Simulation summary

orthorhombic BiLa₃O₇ (Cmcm, no. 63) was studied in r²SCAN (remark: without LO-TO splitting), where its highest optical phonon frequency at Γ equals 649 1/cm.